Task: estimate the transition-state theory on rev-vdW-DF2//r2SCAN+rVV10 result for the reaction Mo(NtBu)2(NMe2)2 → Mo(NtBu)2(NMe2)* + NMe2* (Mo(NtBu)2(NMe2)2 = bis(tert-butylimido)bis(dimethylamido)molybdenum) at a full inhibitor layer of aniline (bound by aniline → C6H6N* + ½ H2; 4.5 per nm²), less one molecule per cell, on pristine TiN(100) (surface cell area 1.78 nm², p = 10 Pa) (remark: not checked against measurements; a higher saddle may lie on the way; from a constrained structure, not a true saddle; the inhibitors move aside, over an unknown barrier; with estimated vibrations).
Answer: log10 of the rate constant from the adsorbed state in s⁻¹ at 250 °C -22.7

Q: What does r2SCAN molecular dynamics give for the recoil ejection of SiHCl from the surface of HCl-modified Si(100) (5.1 HCl nm⁻² added to the bare p(2×2) buckled-dimer surface) (individual trajectory after a 6.046 eV surface-normal kick toward the vacuum on SiHCl as a whole, linked to the slab by 2 Si–Si bonds, its Si located 1.93 Å below the uppermost atom, 1.18 nm² cell at 0 K)?
A: The Δz(SiHCl, t = 291.97 fs) is 3.5 angstrom.

Q: What does r²SCAN give for an O atom (bonded to 2 Ga and 1 Zn; 3.68 Å from the defect) at interstitial H (charge -1; as a hydroxyl; nearest metals Zn at 2.3 Å, Zn at 2.4 Å, Ga at 2.4 Å, Zn at 2.7 Å and Zn at 2.9 Å) in amorphous In-Ga-Zn oxide (In:Ga:Zn = 1:3:6) (remark: such values missed their lab check; a learned potential made the glass; metals trap two of the electrons, and in HSE06 such forms are almost never as stable as charge +1)?
A: The oxygen-17 quadrupolar coupling C_Q is 4.68 MHz and the quadrupolar asymmetry is 0.40.

Task: estimate the HSE result for a vacancy–N defect pair (V(Mg)–N(O)) in B1 magnesia (charge: -2 e, electron spin: 1/2, point group: ~C4v).
Answer: sum of Mg atomic spin populations 0.06 electrons, sum of N atomic spin populations 0.85 electrons and sum of O atomic spin populations 0.10 electrons

Q: What does r2SCAN-D4/SMD//B3LYP-D4 give for Si-O bond breaking by NH₂O⁻(aq) in SiO₂ modeled as a SiF₃-OSi(OH)₃ cluster (3 additional explicit H₂O, etchant at 1 mol L⁻¹, associative reaction path) (remark: this method missed its lab check)?
A: The ΔG(separated reactants → reactant complex) at 25 °C is -42.6 kJ/mol, the free energy of TS1 (Si–O formation with H transfer) relative to the isolated reactants at 25 °C is -34.5 kJ/mol, the ΔG of the first intermediate (adduct) vs. separated reactants at 25 °C is -80.9 kJ/mol, the ΔG(IM2) relative to isolated reactants (adduct, T = 25 °C) is -62.6 kJ/mol, the Gibbs free energy of the third intermediate (adduct) relative to the separated reactants at 25 °C is -91.3 kJ/mol and the ΔG‡ of TS4 measured from the separated reactants at 25 °C (Si–O scission and H transfer) is -42.9 kJ/mol.

Q: What does r2SCAN+rVV10 give for polar orthorhombic (Pca21) ZrO2 with Gd on 6.25% of the cation sites and F on 3.12% of the anion sites (stress-free, one quasi-random Zr30Gd2O62F2 cell, lowest unconstrained path found for polarization reversal in 32 formula units) (remark: 4f levels left out)?
A: The average volume per cation in the transition-state structure is 34.43 Å^3 and the calculated band gap E_g (at the transition state) is 4.59 eV.

Task: estimate the ωB97M-V//r2SCAN+rVV10 with a CCSD(T) cluster correction result for the etch step (*O)2SiF(OH) + HCl(g) → (*O)SiClF(OH) + *OH (HCl breaking the Si-O back bond) on amorphous SiO₂ (4.1 OH/nm²) (Si site with initial d(Si–F) = 1.59 Å and d(Si–O) = 1.59, 1.61, 1.63 Å, 1.45 nm² supercell) (remark: not checked against measurements; one patch of a glass that a learned potential made; one site of one small amorphous model; the reference surface relaxed to a lower form; the surface is metastable, as it has a lower form).
Answer: E_ads of the reactant prior to reaction (more negative = stronger binding) -0.41 eV and reaction energy from the separated reactants to the product 0.40 eV

Q: What does ωB97M(2)//PBE0-D3(BJ) give for the gas-phase reaction [Ga(NCO)3]2 → 2 Ga(NCO)3 (remark: not checked against measurements)?
A: The dissociation enthalpy at 298 K is 158.7 kJ/mol.